DFT results

We ran r²SCAN+rVV10 on a surface N atom (bonded to 3 Al, and to Si of the adsorbate; 0.1 Å above the adsorbate-free surface's top heavy atom) beside reacted SiF4 (split into F3Si (on Al and N) and F (on Al)) on bare AlN(10-10) (coverage 1.08 per nm²) (remark: other products may be lower) and found that its minimum N–Al bond length is 1.94 angstrom, its longest N-Al bond distance is 1.96 angstrom and its substrate–adsorbate bond distance d(N–Si) is 1.68 angstrom.